First-principles data

CdCl2 (R-3m), +4.5% (0001) biaxial strain by PBE+D3(BJ) -> lowest ω_opt(Γ) (< 0 if imaginary) 126.4 1/cm, direction-averaged optical dielectric constant 3.475, polarization-averaged long-wavelength refractive index 1.864, Δn (ne − no) -0.191 [measured: unstrained CdCl2 (R-3m): refractive index = 1.85 (at 589 nm, middle principal value)]
CdZnSe2 (P3m1), under biaxial strain of +1% in the (0001) plane, other dimensions fixed by DFT (PBEsol) -> lowest ω_opt(Γ) (< 0 if imaginary) 41.23 1/cm
SnSiO4 (Cmmm), -1.5% (001) biaxial strain by DFT (PBEsol) -> lowest ω_opt(Γ) (< 0 if imaginary) 122.9 1/cm
auricupride (AuCu3) by DFT (r2SCAN) -> lowest ω_opt(Γ) (< 0 if imaginary) 125.7 1/cm